rhombohedral Zn$_{2}$CdBeTe$_{4}$ (R3m, rhombohedral) was studied in PBEsol, where its lowest ω$_{opt}$(Γ) (< 0 if imaginary) equals 27.85 cm^-1. Within PBEsol, Ga5Al2P3Sb4 (R3m) (at 6 GPa) is found to have a lowest ω$_{opt}$(Γ) (< 0 if imaginary) of 25.74 cm^-1. Within HSE06, monoclinic MgCaSrS$_{3}$ (C2/c, monoclinic) is found to have a ΔE$_{f}$ of -2.01 eV/atom. NaAgGa2S4 (I-4) was studied in vdW-DF3-opt2, where its ΔE$_{f}$ equals -0.80 eV/atom. Within r2SCAN, BaRh3Al2 (P6/mmm) is found to have an average volume per atom of 18.3 Å3/atom. Within PBEsol, Ru3Cu (Pmmm) is found to have a resistivity ρ at 300 K of 21.1 micro-ohm cm. Within LDA+U, monoclinic BiVO$_{5}$ (C2/c, monoclinic) is found to have an average volume per atom of 15.3 Å3/atom. rhombohedral RbCd$_{4}$P$_{2}$Bi (R$\bar{3}$m, rhombohedral) was studied in MS-PBEl, where its average volume per atom equals 28.7 Å3/atom. When GaAs0.5Sb0.5 (alloy, F-43m) is measured, the band gap is 0.81 eV. Ga2AsSb (Cm) was studied in r²SCANh, where its calculated band gap E$_{g}$ equals 0.82 eV. Within r2SCAN, rhombohedral Al$_{4}$GaN$_{3}$As$_{2}$ (R3m, rhombohedral) is found to have a lowest ω$_{opt}$(Γ) (< 0 if imaginary) of 29.25 cm^-1. Within r2SCAN, Sc2InGaN4 (R3m) is found to have a calculated min. direct gap of 1.845 eV. SnGe4C (Imm2) (at 3 GPa) was studied in r2SCAN, where its DOS near E$_{F}$ (about ±0.2 eV) equals 0.117 states/eV per atom. Within mBEEF, hexagonal InCuTi (P6$_{3}$/mmc, hexagonal) is found to have a DOS near E$_{F}$ (about ±0.2 eV) of 0.864 states/eV per atom. Within LDA, tetragonal AlWMoTi (P4mm, tetragonal) (remark: doubtful: it includes the strain energy of another functional's geometry) is found to have a ΔE$_{f}$ of -0.19 eV/atom. monoclinic CuIrCoBa (Cm, monoclinic) was studied in HISS, where its magnetic moment equals 0.66 μB/atom. Within CHGNet 0.3.0 (machine-learned potential), L21 InCu$_{2}$Sc ((001) biaxial strain, ε = +1%) is found to have an E$_{strained}$ − E$_{unstrained}$ of 0.127 meV per atom and a mean in-plane stress (negative in compression) of 0.153 GPa. Within PBEsol, tetragonal IrRuLaB$_{2}$ (I$\bar{4}$m2, tetragonal) (at the lattice parameters of LaRuCoB$_{2}$) is found to have a (ρλ)_c of 12.76 10⁻¹⁶ Ω m². Within r2SCAN, monoclinic TiZrN$_{2}$ (C2/m, monoclinic) is found to have a unit-cell parameter a of 4.443 angstrom, a lattice parameter b of 4.441 angstrom, a unit cell dimension c of 4.429 angstrom, a ρ of 6.351 g cm⁻³, a ⟨d$_{NN}$⟩ of 2.214 angstrom and a mean bond length at the Ti site for 6-fold coordination of 2.219 angstrom. Within HISS, tetragonal NaRb$_{5}$SOTe (P4mm, tetragonal) is found to have a compression modulus of 15 GPa. tetragonal AuPtNb$_{2}$ (I4/mmm, tetragonal) was studied in PBEsol, where its orientationally averaged ρλ figure of merit equals 8.363 10⁻¹⁶ Ω m², its ab-plane ρ × λ equals 7.587 10⁻¹⁶ Ω m², its (ρλ)_c equals 10.51 10⁻¹⁶ Ω m², its ν$_{H}$ equals 0.318, its polycrystalline longitudinal sound velocity equals 4.902 km/s and its polycrystalline transverse sound velocity equals 2.532 km/s. hexagonal VZr$_{2}$Ta$_{2}$N$_{5}$ (P$\bar{6}$m2, hexagonal) was studied in PET-OMat-S (machine-learned potential) (remark: without LO-TO splitting), where its highest Γ-point phonon frequency equals 602 cm^-1. rhombohedral AgAu (R$\bar{3}$m, rhombohedral) was studied in r2SCAN, where its basal-plane resistivity due to electron-phonon scattering at room temperature equals 2.645 micro-ohm cm, its 300 K lattice-scattering resistivity along c equals 2.792 micro-ohm cm, its λ$_{ep}$ equals 0.189 and its electronic mean free path ℓ at room temperature equals 33.93 nm. Within MACE-MPA-0 (machine-learned potential), Zr4NiPd (I422) (remark: without LO-TO splitting) is found to have a highest Γ-point phonon frequency of 183 cm^-1. trigonal B$_{4}$N$_{3}$As (P3m1, trigonal) ((0001) biaxial strain, ε = -1.2%) was studied in SCAN, where its DOS near E$_{F}$ (about ±0.2 eV) equals 0.176 states/eV per atom.